Formula  Space group  Case  Theory  Remark  Result
In-Ga-Zn oxide (amorphous, 1:3:2 metal atomic ratio)  -  O atom (neighbours Ga at 1.80 Å (which has 4 O), Zn at 1.96 Å (4 O), Zn at 2.00 Å (4 O)), pristine, quenched model 4, 1 eV broadening, energies calibrated against the measured ZnO peak  r2SCAN with a full core hole  such values missed their lab check; a learned potential made the glass  O K-edge XANES onset energy at σ = 0.25 Mb 532.06 eV; O K-edge XAS centroid (528–548 eV) 538.57 eV; O K-edge NEXAFS peak position (1st of 4) 535.4 eV; O K-edge XAS peak position (peak 2 of 4) 539.3 eV; hν at O K-edge XAS peak 3 of 4 542.0 eV; X-ray absorption peak energy Ep (O K edge, 4th of 4 peaks) 544.9 eV
bare ruthenium(0001)  -  reaction AlMe3 → C3H8Al* + H* (by C-H scission; AlMe3 = trimethylaluminium) at a full inhibitor layer of (dimethylamino)trimethylsilane (bound by SiMe3(NMe2) → SiC5H14N* + ½ H2; 1.9 per nm²), 1.57 nm² periodic slab model  rev-vdW-DF2//r2SCAN+rVV10  not checked against measurements; from a constrained structure, not a true saddle; the inhibitors move aside, over an unknown barrier; the top may be a constrained point on the way into the layer  ΔE‡ relative to the separated reactants 0.03 eV; change in transition-state energy on inhibition, inhibited minus uninhibited, most favourable site on each surface 1.32 eV
bare W(110) vs. a-SiO2 (4.1 OH/nm²)  -  initial uptake of HfCl4 after the inhibitor butyl(dimethylamino)dimethylsilane (100 Pa; a layer with a one-molecule gap in each cell wherever it stays), P_prec = 10 Pa  transition-state theory on optB88-vdW//r2SCAN+rVV10 (no better than guessing on published processes)  r2SCAN+rVV10 missed its lab check on sticking probabilities; first steps on ideal surfaces, not a film's selectivity; one patch of a glass that a learned potential made; the slab has a lower form; this approach missed its lab check on selectivity; uptake on SiO2 may be too high; uptake on W(110) is rough  base-10 logarithm of the uptake rate on W(110) relative to SiO2 at 150 °C 0.0; base-10 logarithm of the uptake rate on W(110) relative to SiO2 at 250 °C -0.2; base-10 logarithm of the uptake rate on W(110) relative to SiO2 at 350 °C -0.3
Pd  Fm-3m  tungsten replacing palladium at the pure edge (1/2)⟨110⟩ dislocation, dislocation with b = 1/2⟨110⟩ lying along ⟨112⟩ in the (111) slip plane, defect–image distance 9.5 Å along the line  DFT (PBEsol)  -  nearest-neighbor distance of W at the dislocation core 2.65 Å; Löwdin charge on W at the dislocation core 0.35 e; distance of the lowest-energy site from the dislocation core centre 5.3 Å; excess Voronoi volume of its most stable site in the clean dislocation core 3.0 %